Calculated properties

Within r²SCAN with semicore states, a Zn atom (bonded to 4 O at 1.89 to 2.16 Å) in amorphous ternary oxide containing indium and zinc in a mole ratio of 2 to 1 (quenched structure 6, no defects) (remark: such values missed their lab check; a learned potential made the glass) is found to have a ⁶⁷Zn C_Q of 23.6 MHz.